DFT results

Crystal & System & Method & Remark & Polarization estimated from nominal ionic charges [μC/cm2] \\
\hline
rutile TiO2 with 2 Y_Ti and 1 V_O per 8-f.u. cell & (101) epilayer commensurately strained on RuO2, most stable atomic arrangement identified, sp. gr. P1, crystallographic axes of ideal rutile & LDA & not checked against measurements; the rutile cell is partly reconstructed; the cell is polar, so this may be a frozen ferroelectric's response; undoped rutile TiO2 comes out much too soft; includes local shifts around the defects & 30.8 \\
rutile TiO2 with 2 Al_Ti and 1 V_O per 16-f.u. cell & most stable configuration found, (101)-oriented film, +1% in-plane biaxial strain, P1 symmetry, axes of the ideal rutile cell & LDA & not checked against measurements; the rutile cell can't hold a distortion that may lower it; for one orientation of the dopants; the cell is polar, so this may be a frozen ferroelectric's response; undoped rutile TiO2 comes out much too soft; includes local shifts around the defects & 7.9 \\
perovskite cell of 8 SrZrO3 units with 4 of its strontium atoms replaced by calcium & single SQS realization in space group Pm, no external stress, a ≤ b ≤ c in the pseudocubic frame & r²SCAN+rVV10 & not checked against measurements; the perovskite cell's tilts and polarity may come from its cation order; the cell is polar, so this may be a frozen ferroelectric's response; includes local shifts around the defects & 2.0 \\
perovskite cell of 8 SrTiO3 units with 2 of its titanium atoms replaced by zirconium & one quasi-random cell, stress-free, space group Cmc21, pseudocubic axes a ≤ b ≤ c & LDA & not checked against measurements; the cell is polar, so this may be a frozen ferroelectric's response; its symmetry isn't settled; omits the quantum motion that keeps real SrTiO3 non-polar; includes local shifts around the defects & 12.0 \\
rutile-type TiO2 with 2 substitutional Sc on the Ti sublattice and 2 interstitial Li per 8-formula-unit cell & most stable of the configurations tested, unstressed C2 structure, axes as in ideal rutile with a ≤ b & PBEsol & not checked against measurements; the cell is polar, so this may be a frozen ferroelectric's response; undoped rutile TiO2 comes out much too soft; includes local shifts around the defects & 14.6 \\
(Al, F) co-doped rutile TiO2 with 1 Al replacing Ti and 1 F replacing O in 8 formula units & most stable candidate in the search, 0% biaxially strained (110) layer with Cm symmetry, rutile prototype axes with b ≥ a & PBEsol & not checked against measurements; the cell is polar, so this may be a frozen ferroelectric's response; undoped rutile TiO2 comes out much too soft; includes local shifts around the defects & 10.3 \\
perovskite SrTiO3 supercell of 8 formula units with 1 Sr vacancy and 1 O vacancy & most favorable arrangement found, cell and ions relaxed, space group Cm (No. 8), referred to pseudo-cubic axes a ≤ b ≤ c & r²SCAN+rVV10 & not checked against measurements; functionals disagree on whether it's polar; the cell is polar, so this may be a frozen ferroelectric's response; omits the quantum motion that keeps real SrTiO3 non-polar; includes local shifts around the defects & 14.3 \\
rutile-type TiO2 & (100) film strained 25% of the way to the lattice of RhO2, space group Pnn2, the ideal rutile cell's axes & PBEsol & not checked against measurements; functionals disagree on whether it's polar; the cell is polar, so this may be a frozen ferroelectric's response; undoped rutile TiO2 comes out much too soft & 12.6 \\
Hf-alloyed RP Sr3Ti2O7 (1 Ti → Hf per 2 f.u.) & stress-free, space group C2, the ideal Ruddlesden-Popper cell's axes a ≤ b & LDA & not checked against measurements; the cell is polar, so this may be a frozen ferroelectric's response; its symmetry isn't settled; includes local shifts around the defects & 1.5 \\
a (001) superlattice of perovskite SrTiO3 and SrZrO3 & 1 and 1 cation planes in turn, stress-free, space group Pc, pseudocubic axes a ≤ b & r²SCAN+rVV10 & not checked against measurements; the cell is polar, so this may be a frozen ferroelectric's response; omits the quantum motion that keeps real SrTiO3 non-polar & 14.4 \\
perovskite cell of 8 BaTiO3 units with 1 of its barium atoms replaced by magnesium & stress-free P4mm crystal, a ≤ b ≤ c along the pseudocubic cell edges & PBEsol & not checked against measurements; the cell is polar, so this may be a frozen ferroelectric's response; includes local shifts around the defects & 37.3 \\
16-formula-unit anatase TiO2 cell containing 1 La_Ti and 1 F_O & most stable configuration found, fully relaxed, Pm symmetry, ideal anatase axes, a ≤ b & LDA & not checked against measurements; the cell is polar, so this may be a frozen ferroelectric's response; includes local shifts around the defects & 2.6 \\
rutile TiO2 with 1 Sc for Ti and 1 Ta for Ti in 8 formula units & lowest arrangement found, stress-free, space group P1, the ideal rutile cell's axes a ≤ b & PBEsol & not checked against measurements; functionals give different space groups; the cell is polar, so this may be a frozen ferroelectric's response; undoped rutile TiO2 comes out much too soft; includes local shifts around the defects & 4.8 \\
rutile-type TiO2 with 1 substitutional Al on the Ti sublattice and 1 interstitial H per 8-formula-unit cell & 0% biaxially strained (110) film, most favorable arrangement found, P1 structure, a ≤ b in the ideal rutile setting & LDA & not checked against measurements; the cell is polar, so this may be a frozen ferroelectric's response; undoped rutile TiO2 comes out much too soft; includes local shifts around the defects & 8.9 \\
rutile-based superlattice of TiO2 and GeO2 layered parallel to the (110) plane & 1 and 3 cation planes in turn, stress-free, space group Pmm2, the ideal rutile cell's axes a ≤ b & PBEsol & not checked against measurements; functionals disagree on whether it's polar; the cell is polar, so this may be a frozen ferroelectric's response; undoped rutile TiO2 comes out much too soft & 2.2 \\
perovskite SrTiO3 with 4 Ca for Sr in 8 formula units & one quasi-random cell, (001) film at +3% biaxial strain, space group Pm, pseudocubic axes a ≤ b & LDA & not checked against measurements; the perovskite cell's tilts and polarity may come from its cation order; for one orientation of the dopants; the cell is polar, so this may be a frozen ferroelectric's response; omits the quantum motion that keeps real SrTiO3 non-polar; includes local shifts around the defects & 39.7 \\